At the ωB97X-D3(BJ) level, the first-order saddle point on the gas-phase protolysis pathway from SiHCl3 + HI to SiCl3I + H2 (singlet path) shows an absolute value of the imaginary frequency of 899 1/cm, a silicon–hydrogen interatomic distance for the additional bond joining the reactants of 1.79 angstrom, a Mayer bond index of the additional Si–H bond joining the two reactants of 0.24 and a Hirshfeld charge of the first reactant fragment of 0.12 e. According to ωB97X-D3(BJ), the transition state of the gas-phase abstraction Ru(EtCp)(dmpd) + OH → Ru(cyclo[C(CH2CH2)CHCHCHCH])(dmpd) + H2O (doublet path; dmpd: 2,4-dimethylpentadienyl) has an absolute value of the imaginary frequency of 1240 1/cm, a Hirshfeld charge of the first reactant fragment of 0.16 e and a net spin population on the first reactant fragment of 0.41. According to ωB97X-D3(BJ), the transition state of the gas-phase protolysis Mo(CH2CHCH2)Cp(CO)2 + CH3OH → Mo(CH2CHCH2)(CH3O)(CO)2 + CpH (singlet path) has an absolute value of the imaginary frequency of 888 1/cm and a Hirshfeld charge of the first reactant fragment of 0.05 e. According to ωB97X-D3(BJ), the transition state of the gas-phase protolysis WH2Cp2 + N2H4 → WH2(NH2NH)Cp + CpH (singlet path) has an absolute value of the imaginary frequency of 1309 1/cm and a Hirshfeld charge of the first reactant fragment of -0.25 e. At the ωB97X-D3(BJ) level, the transition state of the gas-phase reaction Hf(N(CH3)2)4 + SiH3NHSiH3 → Hf(N(SiH3)2)(N(CH3)2)3 + HN(CH3)2 (singlet path; second reactant: a molecular model of an imide bridge; surface modeled: silicon nitride) shows an absolute value of the imaginary frequency of 1007 1/cm and a Hirshfeld charge of the first reactant fragment of 0.11 e. According to ωB97X-D3(BJ), the saddle point for the gas-phase RhCl(PF3)2 + H → Rh(PF3)2 + HCl abstraction reaction (doublet path) has an absolute value of the imaginary frequency of 478 1/cm, a rhodium–hydrogen interatomic distance for the additional bond joining the reactants of 1.63 angstrom, a Mayer bond index of the additional Rh–H bond joining the two reactants of 0.52, a Hirshfeld charge of the first reactant fragment of -0.05 e and a net spin population on the first reactant fragment of 1.00. At the ωB97X-D3(BJ) level, the transition state of the gas-phase ligand exchange Ru(C2H5)Cp(CO)2 + SiCl4 → RuCpCl(CO)2 + SiCl3CH2CH3 (singlet path) shows an absolute value of the imaginary frequency of 138 1/cm and a Hirshfeld charge of the first reactant fragment of 0.53 e. At the ωB97X-D3(BJ) level, the transition state of the gas-phase reaction Ru(chd)(CO)2 + cyclo[NHSiH2NHSiH2] → RuH(cyclo[NSiH2NHSiH2])(chd)(CO)2 (singlet path; second reactant: a molecular model of a silazane ring of two Si; surface modeled: silicon nitride; chd: 1,3-cyclohexadiene) shows an absolute value of the imaginary frequency of 1076 1/cm and a Hirshfeld charge of the first reactant fragment of 0.28 e. According to ωB97X-D3(BJ), the transition state of the gas-phase ligand exchange Rh(CH2CHCHCH2)Cp + AlCl3 → Rh(CH2CHCHCH2)Cl + AlCpCl2 (singlet path, step 1 of 2) has an absolute value of the imaginary frequency of 88 1/cm and a Hirshfeld charge of the first reactant fragment of 0.35 e. According to ωB97X-D3(BJ), the activated complex through which MoCl4 and Si2H6 exchange ligands in the gas phase to form MoHCl3 and SiH3SiH2Cl (triplet path) has an absolute value of the imaginary frequency of 174 1/cm, a molybdenum–silicon interatomic distance for the additional bond joining the reactants of 2.88 angstrom, a Mayer bond index of the additional Mo–Si bond joining the two reactants of 0.34, a Hirshfeld charge of the first reactant fragment of -0.04 e and a net spin population on the first reactant fragment of 1.96. According to ωB97X-D3(BJ), the transition state of the gas-phase abstraction Co(tmeda)Cl2 + H → Co(CH3N(CH3)CH2CHN(CH3)CH3)Cl2 + H2 (triplet path; tmeda: tetramethylethylenediamine) (remark: spin-contaminated) has an absolute value of the imaginary frequency of 1076 1/cm, a cobalt–hydrogen interatomic distance for the additional bond joining the reactants of 1.74 angstrom, a Mayer bond index of the additional Co–H bond joining the two reactants of 0.38, a Hirshfeld charge of the first reactant fragment of 0.01 e and a net spin population on the first reactant fragment of 2.16. At the ωB97X-D3(BJ) level, the transition state of the gas-phase ligand exchange Pt(MeCp)(CH3)3 + Si2H6 → PtH(MeCp)(CH3)2 + CH3SiH2SiH3 (singlet path) shows an absolute value of the imaginary frequency of 32 1/cm, a platinum–silicon interatomic distance for the additional bond joining the reactants of 2.50 angstrom, a Mayer bond index of the additional Pt–Si bond joining the two reactants of 0.47 and a Hirshfeld charge of the first reactant fragment of -0.03 e. At the ωB97X-D3(BJ) level, the transition state of the gas-phase reaction Ru(chd)(CO)2 + Si(OH)(CH3)(OSiH3)2 → RuH(OSi(CH3)(OSiH3)2)(chd)(CO)2 (singlet path; second reactant: a molecular model of a silanol beside a methyl; surface modeled: a low-k organosilicate; chd: 1,3-cyclohexadiene) shows an absolute value of the imaginary frequency of 1154 1/cm and a Hirshfeld charge of the first reactant fragment of 0.33 e. According to ωB97X-D3(BJ), the transition state of the gas-phase abstraction GeCl4 + SiH3 → GeCl3 + SiH3Cl (doublet path) has an absolute value of the imaginary frequency of 376 1/cm, a germanium–silicon interatomic distance for the additional bond joining the reactants of 4.82 angstrom, a Mayer bond index of the additional Ge–Si bond joining the two reactants of 0.12, a Hirshfeld charge of the first reactant fragment of -0.09 e and a net spin population on the first reactant fragment of 0.43. According to ωB97X-D3(BJ), the transition state of the gas-phase protolysis CoCp(CO)2 + HCl → CoCl(CO)2 + CpH (triplet path) has an absolute value of the imaginary frequency of 68 1/cm, a Hirshfeld charge of the first reactant fragment of -0.04 e and a net spin population on the first reactant fragment of 1.97. According to ωB97X-D3(BJ), the transition state of the gas-phase ligand exchange SiBr4 + SiH2Cl2 → SiBr3Cl + SiH2BrCl (singlet path) has an absolute value of the imaginary frequency of 122 1/cm and a Hirshfeld charge of the first reactant fragment of 0.15 e.